Calculated properties

Compound	Case	Functional	Remark	Absolute IR intensity A per cell (E-field perpendicular to the surface) [km/mol]
low-cristobalite SiO2(101) (single-silanol coverage: 4.9 nm⁻²)	band of the bend of OH bonded to Hf and Si (mixed with the Si-O stretch of OH bonded to Si; bend of OH bonded to Si; 2 modes per cell) at the reacting site before the step Hf-O-H* + SiH3(NiPr2) → Hf-O-SiH3* + HNiPr2 (earlier: HfCl4 binds at O-H and loses Cl as HCl, then H2O replaces the grafted group's Cl with OH, releasing HCl (three times)), 1.6 nm² cell	DFT (PBEsol)	not checked against measurements	210